DFT results

formula; system; theory; remark; resonant phonon-scattering frequency [THz]
4H-SiC; Ir_C, 4H polytype, quasi-cubic (k) C site, charge +1; r2SCAN + T-matrix; "not checked against measurements; the defect's scattering is probably a little low; a weak resonance can come from the cell's size"; 2.2